Computed values

| formula | system | functional | remark | average bond length around Te [Å] | displacement Δr of Te relative to the host lattice site [Å] | mean radius R1 of the replaced atom's first coordination shell in the dopant-free host [Å] |
|---|---|---|---|---|---|---|
| Te-doped BAs (F-43m, 5.7×10²⁰ cm⁻³, 1.56% of As sites substituted) | ordered array of charge-neutral dopants, undoped r2SCAN cell parameters, dopant point group -43m | DFT-r2SCAN | not checked against measurements | 2.220 | 0.00 | 2.072 |